Crystal; Space group; Theory; Result
Cu3AuSn; P213; r2SCAN; N(E_F) with SOC 0.40 per eV per atom
ZnAu5La; I-4m2, no. 119; r2SCAN; "unscreened free-carrier plasma energy ħω_p 4.20 eV; lowest plasmon energy 21.22 eV; plasmonic quality factor −ε_1/ε_2 at 633 nm 0.44; solar absorptance of an opaque sample 37 %; light transmittance τ_v of a 10 nm layer 30 %; hyperbolic bandwidth 0.00 eV"
InZnRhNi; Pmmm, no. 47; r2SCAN; "average atomic basin volume of nickel from Bader analysis 13.1 Å^3; average atomic basin volume of rhodium from Bader analysis 17.3 Å^3; average atomic basin volume of zinc from Bader analysis 11.9 Å^3; average atomic basin volume of indium from Bader analysis 14.7 Å^3"
Ca3AuAl3Ge2; P-62m; r2SCAN; "minimum Al–Ge interatomic distance 2.73 Å; minimum Au–Al interatomic distance 2.75 Å; minimum Ca–Au interatomic distance 2.99 Å"
RbIn3S5; P2/m; r2SCAN+rVV10; elastic constant C46 6.4 GPa
SrAgSe2O6; C2/c, no. 15; r2SCAN; "largest magnetic moment from the spin density integrated over an atomic sphere 0.44 Bohr magnetons; E(best non-AM order) − E(best AM order) -13 meV per magnetic atom"
La2Mg6Ga3; P-62m; r2SCAN; "average atomic basin volume of lanthanum from Bader analysis 26.9 Å^3; average atomic basin volume of magnesium from Bader analysis 11.6 Å^3; average atomic basin volume of gallium from Bader analysis 45.9 Å^3"
GaLi5Ge2O8; P21, no. 4; r2SCAN; "DOS effective mass m_d* of the conduction band 0.48 m_0; effective conduction band density of states (300 K) 8.3e+18 per cm³; E_CB2 − E_CB1 1.21 eV; hole effective mass 12 m_0; hole DOS effective mass 11 m_0; 300 K effective density of valence-band states N_V 9.5e+20 per cm³"
C16H16CdO10S; C2, no. 5; r2SCAN+rVV10; "elastic constant C44 15.0 GPa; elastic constant C55 8.4 GPa; elastic constant C66 6.6 GPa; elastic constant C15 -2.5 GPa; elastic constant C25 3.1 GPa; elastic constant C35 2.9 GPa"
Fe7O2F14; P-1, no. 2; r2SCAN+U; net magnetic moment μ 0.52 μB/atom
ScTe; P4/nmm, no. 129; r2SCAN+rVV10; "perceptual lightness L* 54; a* (CIELAB colour) 0.00; CIELAB b* -10; C* (CIELAB color) 10"
CeNa4O4; C2/m, no. 12; r2SCAN shifted to the HSE06 gap; "threshold energy for direct absorption of 1 per micrometer 4.02 eV; computed absorption onset energy minus bandgap 0.20 eV; threshold energy for direct absorption of 10 per micrometer 4.33 eV; α_direct at λ = 589 nm 0.00 per μm; theoretical maximum power conversion efficiency of a 0.5 μm thick solar cell from direct absorption 0.1 %"
PbMgMnBr6; P-31c; r2SCAN+U+rVV10; ΔE to next VB (same spin) 0.21 eV
RuTa2Ti; I4/mmm, no. 139; r2SCAN; "V_zz(Ti) 0.13 ×10²¹ V/m²; asymmetry parameter η of the Ti EFG tensor 0.00; absolute value of eQV_zz/h at the titanium nucleus 0.781 MHz; highest zero-field quadrupole resonance frequency of the Ti nuclei 0.167 MHz; V_zz(Ru) -4.43 ×10²¹ V/m²; asymmetry parameter η of the Ru EFG tensor 0.00"
Pt5Sc3; Cmmm, no. 65; r2SCAN; "400–700 nm absorption cross section per volume of a sphere in water in the small-particle limit 15 μm²/μm³; 700–1350 nm absorption cross section per volume of a sphere in water in the small-particle limit 4.9 μm²/μm³"
PtAu2Al6; Immm; r2SCAN; product of resistivity and electron mean free path along the least favourable axis 10.5 ×10⁻¹⁶ Ω m²